Simulation summary

Q: What does r²SCAN+rVV10 on rev-vdW-DF2 geometries give for an ordered monolayer of the silanetriol C6H8O3Si (O-H* + R-Si(OH)3 → O-Si(OH)2R* + H2O, R = phenyl) on 4H-SiC(0001), with one OH on each top Si atom (packing density 3.49 molecules/nm², 2 per supercell) (remark: this kind of calculation missed its lab check; on the hexagonally stacked one of this polytype's two terraces; such changes were mostly too negative; the silanes aren't cross-linked; the uncoated slab has two close forms, which differ in work function)?
A: The change in work function on coating (the step in the vacuum level, with no band bending) is -0.06 eV.